DFT results

Al5P4Bi in I-4, #82 by PET-OMat-S (machine-learned potential) → elastic constant C44 53.02 GPa
MnFePt6 in Fm-3m, #225 by DFT (PBE) → elastic constant C44 109.1 GPa, largest spin moment on one atom 3.794 μB, Poisson's ratio (Hill average) 0.323, longitudinal speed of sound in a polycrystal 4.380 km/s, transverse speed of sound in a polycrystal 2.242 km/s, elastic Debye temperature 302.9 K
KNaSn7 in P3m1, #156 by PET-OMat-S (machine-learned potential) → elastic constant C44 4.76 GPa
Hg5STe4 in R3m, #160 by Stillinger-Weber (force field) → elastic constant C44 13.98 GPa, Poisson's ratio (Hill average) 0.349, longitudinal speed of sound in a polycrystal 2.886 km/s, transverse speed of sound in a polycrystal 1.391 km/s, elastic Debye temperature 147.0 K
ScIn2GaO6 in R3, #146 by SevenNet-l3i5+D3(BJ) (machine-learned potential) → elastic constant C44 65.04 GPa, Poisson's ratio (Hill average) 0.327, longitudinal speed of sound in a polycrystal 6.515 km/s, transverse speed of sound in a polycrystal 3.305 km/s, elastic Debye temperature 483.2 K
Al3AsSb2 in I-4m2, #119 by PET-OMAD-S (machine-learned potential) → elastic constant C44 38.94 GPa, Poisson's ratio (Hill average) 0.267, Vickers hardness (empirical estimate) 4.523 GPa, longitudinal speed of sound in a polycrystal 4.795 km/s, transverse speed of sound in a polycrystal 2.702 km/s, elastic Debye temperature 298.5 K
Mg2SiGeO6 in R3 by MACE-MPA-0 (machine-learned potential) → elastic constant C44 85.19 GPa, Poisson's ratio (Hill average) 0.250, longitudinal speed of sound in a polycrystal 8.613 km/s, transverse speed of sound in a polycrystal 4.975 km/s, elastic Debye temperature 775.0 K
SnSb2O6 in R3, #146 by SevenNet-l3i5 (machine-learned potential) → elastic constant C44 23.67 GPa, Poisson's ratio (Hill average) 0.329, longitudinal speed of sound in a polycrystal 3.308 km/s, transverse speed of sound in a polycrystal 1.669 km/s, elastic Debye temperature 222.8 K